First-principles data

| Compound | Space group | Functional | Density ρ [g cm⁻³] | Average nearest-neighbour interatomic distance [angstrom] | Length of lattice vector a [angstrom] | b-axis length [angstrom] | Lattice parameter c [angstrom] | Cell angle beta (conventional cell) [deg] |
|---|---|---|---|---|---|---|---|---|
| As$_3$In$_5$N$_2$ | C2 | r²SCAN | 6.128 | 2.324 | 12.44 | 5.658 | 8.855 | 134.0 |
| W4As3Te2Cl3 | Pm | PBE+D3(BJ) | 8.554 | 2.558 | 5.997 | 3.250 | 13.25 | 96.45 |